rev-vdW-DF2 predicts that the surface step SiH₃CH₃* → CH₃* + SiH₃* on Si-terminated tetragonal MoSi₂(112) with a preadsorbed F coverage of 16.9 nm⁻² (1.24 nm² cell) (remark: this method missed its lab check on clean surfaces' barriers; the surface itself rearranges; the layer rearranges into a higher form than its reference, and a lower one may exist; the layer has a lower arrangement that the search missed; may include a further rebuilding of the surface) has an E_a of the reverse step, with the products adsorbed apart as the reference of 2.41 eV.

r2SCAN+rVV10//rev-vdW-DF2 predicts that the reaction H2* → 2 H* on Al/Rh-terminated RhAl(110) precovered with 3.0 N(CH3)2 per nm² (1.01 nm² cell) (remark: the same calculation in rev-vdW-DF2 missed its lab check on clean surfaces' barriers; the top lies below the separated reactants or products) has an E_a of the reverse step, with the products adsorbed apart as the reference of 0.71 eV, a transition-state energy relative to the gas-phase reactant of -0.50 eV and a transition-state energy relative to that on the clean surface, both referenced to the gas phase of 0.22 eV.

rev-vdW-DF2 gives Al(CH₃)₃* → Al(CH₃)₂* + CH₃* on RuAl(100) with Al termination and a CH₃ precoverage of 6.5 per nm² (1.07 nm² cell) (remark: this method missed its lab check on clean surfaces' barriers; the layer rearranges into a higher form than its reference, and a lower one may exist; an adsorbed state may be short-lived; only an estimate, as no saddle converged) an E_a of the reverse step, with the products adsorbed apart as the reference of 0.68 eV.

r2SCAN+rVV10//rev-vdW-DF2 gives N₂H₄* dissociation to NH₂NH* + H* on (CH₃)₃CN/Mo(321) with 3.0 (CH₃)₃CN species/nm² (1.67 nm² cell) (remark: the same calculation in rev-vdW-DF2 missed its lab check on clean surfaces' barriers; the layer rearranges into a lower form than its reference; the layer has a lower arrangement that the search missed; the search may have missed a lower arrangement of the layer) an E_a of the reverse step, with the products adsorbed apart as the reference of 1.79 eV.

rev-vdW-DF2 gives H₂* → 2 H* on Al-terminated Al₃Ti(110) at 11.4 Cl nm⁻² precoverage (1.4 nm² cell) (remark: this method missed its lab check on clean surfaces' barriers; the surface itself rearranges; the layer rearranges into a lower form than its reference; an adsorbed state may be short-lived; the layer has a lower arrangement that the search missed; the barrier may be far too high, as the path may not begin at the reactant's lowest pose; may include a further rebuilding of the surface; a lower path may have been missed; DFT didn't follow the whole path) an E_a of the reverse step, with the products adsorbed apart as the reference of 1.25 eV.

r2SCAN+rVV10//rev-vdW-DF2 gives the splitting of surface-bound SiH₄ into adsorbed SiH₃ and one hydrogen adatom on the silicon-terminated (110) face of Mo₃Si precovered with 6.7 iodine atoms per square nanometer (1.35 nm² cell) (remark: the same calculation in rev-vdW-DF2 missed its lab check on clean surfaces' barriers; the layer rearranges into a higher form than its reference, and a lower one may exist) an E_a of the reverse step, with the products adsorbed apart as the reference of 0.52 eV and a transition-state energy relative to the gas-phase reactant of 0.66 eV.

r2SCAN+rVV10//rev-vdW-DF2 predicts that CH₃CH₂I* dissociation to CH₂CH₂I* + H* on C₂H₅/Ru(0001) with 4.9 C₂H₅ species/nm² (1.02 nm² cell) (remark: the same calculation in rev-vdW-DF2 missed its lab check on clean surfaces' barriers; an adsorbed state may be short-lived; the layer has a lower arrangement that the search missed; the barrier may be too high, as the path starts above the reactants' lowest state; the search may have missed a lower arrangement of the layer) has an E_a of the reverse step, with the products adsorbed apart as the reference of 0.72 eV.

RPBE//rev-vdW-DF2 gives the dissociation of adsorbed SiH₄ into adsorbed SiH₃ and H on Ni/Si-terminated NiSi(111) with 6.9 preadsorbed Cl atoms per nm² (1.16 nm² cell) (remark: the layer rearranges into a higher form than its reference, and a lower one may exist) an E_a of the reverse step, with the products adsorbed apart as the reference of 0.53 eV.

r2SCAN+rVV10//rev-vdW-DF2 gives the reaction CH₃OH* + F* → CH₃O* + HF* on Rh(111) precovered with 9.9 F per nm² (1.01 nm² cell) (remark: the same calculation in rev-vdW-DF2 missed its lab check on clean surfaces' barriers; an adsorbed state may be short-lived; the slab's lower magnetic state isn't used) an E_a of the reverse step, with the products adsorbed apart as the reference of 1.39 eV.

RPBE//rev-vdW-DF2 predicts that SiH₂Cl₂* scission to SiH₂Cl* + Cl* over Ni-terminated δ-phase Ni₂Si (100) (lattice axes b < a < c) carrying 5.7 preadsorbed CO per nm² (1.05 nm² cell) (remark: the layer rearranges into a higher form than its reference, and a lower one may exist; the barrier may be too high, as the path starts above the reactants' lowest state; the saddle has no imaginary mode on a rigid slab; the barrier may be too low, as DFT didn't follow the whole path) has an E_a of the reverse step, with the products adsorbed apart as the reference of 1.07 eV.

optB88-vdW//rev-vdW-DF2 gives the splitting of surface-bound TaI₂ into adsorbed TaI and one iodine adatom on the aluminum-terminated (110) face of Al₃Ta precovered with 9.3 carbon atoms per square nanometer (1.4 nm² cell) (remark: the same calculation in rev-vdW-DF2 missed its lab check on clean surfaces' barriers; the surface itself rearranges; the layer rearranges into a lower form than its reference; the layer has a lower arrangement that the search missed; counts from the reactant's rearranged layer; the top may be too high, as its layer is in a higher form than the reactant's; the search may have missed a lower arrangement of the layer; may include a further rebuilding of the surface) an E_a of the reverse step, with the products adsorbed apart as the reference of 1.13 eV.

rev-vdW-DF2 gives the elementary step Si₂H₆(ads) → SiH₃SiH₂(ads) + H(ads) on CsCl-structured RuSi(110) terminated by both Ru and Si, at PF₃ precoverage of 3.1 nm⁻² (0.97 nm² cell) (remark: this method missed its lab check on clean surfaces' barriers; an adsorbate has partly split) an E_a of the reverse step, with the products adsorbed apart as the reference of 0.93 eV.

RPBE//rev-vdW-DF2 gives the reaction Si2H6* + Cl* → SiH3SiH2* + HCl* on Si-terminated MnP-type RhSi(011) (axes b < a < c) precovered with 8.8 Cl per nm² (1.58 nm² cell) (remark: an adsorbed state may be short-lived; DFT didn't follow the whole path) an E_a of the reverse step, with the products adsorbed apart as the reference of 1.11 eV.

RPBE//rev-vdW-DF2 gives the reaction Si3H8* + I* → SiH3SiH2SiH2* + HI* on Si-terminated TaSi2(10-12) precovered with 6.5 I per nm² (1.53 nm² cell) (remark: the surface itself rearranges; an adsorbed state may be short-lived; the barrier may be too high, as the path starts above the reactants' lowest state; the layer rearranges into a higher form than its reference, and a lower one may exist; the search may have missed a lower arrangement of the layer; a lower path, on which other bonds change too, may exist) an E_a of the reverse step, with the products adsorbed apart as the reference of 1.92 eV.

RPBE//rev-vdW-DF2 predicts that the reaction SiH3CH3* → CH3* + SiH3* on Si-terminated CoSi2(111) precovered with 0.7 iPr-dad per nm² (1.49 nm² cell, iPr-dad: 1,4-diisopropyl-1,4-diazabutadiene) has an E_a of the reverse step, with the products adsorbed apart as the reference of 2.69 eV and a transition-state energy relative to the gas-phase reactant of 2.37 eV.

rev-vdW-DF2 predicts that the splitting of adsorbed O₂ into 2 adsorbed oxygen atoms on the iridium (111) surface bearing 3.1 acetylacetonate groups per square nanometer (1.61 nm² cell, acac: acetylacetonate) (remark: this method missed its lab check on clean surfaces' barriers; the layer rearranges into a lower form than its reference; the layer has a lower arrangement that the search missed; counts from the reactant's rearranged layer; the search may have missed a lower arrangement of the layer) has an E_a of the reverse step, with the products adsorbed apart as the reference of 2.27 eV.

optB88-vdW//rev-vdW-DF2 gives the surface reaction SiH₃CH₃* → SiH₂CH₃* + H* over PtSi(011), Si-terminated, axes b < a < c, with a preadsorbed F density of 5.1 per nm² (1.58 nm² cell) (remark: the same calculation in rev-vdW-DF2 missed its lab check on clean surfaces' barriers) an E_a of the reverse step, with the products adsorbed apart as the reference of 0.36 eV.

rev-vdW-DF2 gives the surface reaction SiH₂I₂* → SiHI₂* + H* on silicon-terminated NbSi₂(101̄2) precovered with 7.8 CH₃/nm² (1.53 nm² cell) (remark: this method missed its lab check on clean surfaces' barriers; the surface itself rearranges; the layer rearranges into a higher form than its reference, and a lower one may exist; an adsorbate has partly split; may include a further rebuilding of the surface) an E_a of the reverse step, with the products adsorbed apart as the reference of 1.60 eV.

rev-vdW-DF2 predicts that the reaction O2* → 2 O* on Si-terminated tetragonal WSi2(112) precovered with 12.9 O per nm² (1.24 nm² cell) (remark: this method missed its lab check on clean surfaces' barriers; the surface itself rearranges; the layer rearranges into a higher form than its reference, and a lower one may exist; may include a further rebuilding of the surface) has an E_a of the reverse step, with the products adsorbed apart as the reference of 4.62 eV.

optB88-vdW//rev-vdW-DF2 predicts that the reaction SiH2I2* → SiH2I* + I* on Co/Si-terminated CoSi(100) precovered with 2.6 acac per nm² (1.56 nm² cell, acac: acetylacetonate) (remark: the same calculation in rev-vdW-DF2 missed its lab check on clean surfaces' barriers; the layer rearranges into a higher form than its reference, and a lower one may exist) has an E_a of the reverse step, with the products adsorbed apart as the reference of 0.28 eV.

RPBE//rev-vdW-DF2 predicts that the splitting of surface-bound SiHCl₃ into adsorbed SiHCl₂ and one chlorine adatom on the silicon-terminated (111) face of NiSi₂ precovered with 15.6 nickel atoms per square nanometer (1.15 nm² cell) (remark: a reactant or product has no intact minimum) has an E_a of the reverse step, with the products adsorbed apart as the reference of 0.57 eV, a transition-state energy relative to the gas-phase reactant of -0.07 eV and a transition-state energy relative to that on the clean surface, both referenced to the gas phase of -1.17 eV.

optB88-vdW//rev-vdW-DF2 gives the CuI* → Cu* + I* step on aluminum-terminated θ-CuAl₂(001) carrying an extra 15.7 adsorbed Al per nm² (1.46 nm² cell) (remark: the same calculation in rev-vdW-DF2 missed its lab check on clean surfaces' barriers; the surface itself rearranges; an adsorbed state may be short-lived) an E_a of the reverse step, with the products adsorbed apart as the reference of 0.18 eV.